Computed values

Calculations on a B20 manganese monosilicide(001) slab (space group P2_13) (6.8 Å film) with DFT-PBEsol yield a DOS near EF (about ±0.2 eV) of 0.611 states/eV per atom, a spin polarization near EF of -30.58 % and a maximum atom-resolved spin moment of 2.839 Bohr magnetons.